DFT results

compound; symmetry; case; method; density of states within about 0.4 eV of the Fermi energy [states/eV per atom]
W₂Cr₂CN₃; P6̄m2, No. 187; neutral point defect Cᵢ, 32 atoms/cell; HSEsol; 0.360
FeZn₂Al₆; P6̄2m, No. 189; -; MS-B86bl; 0.396